When Ag8HgV7F48 (P21/m) is calculated with r²SCAN, the formation energy is -2.38 eV/atom.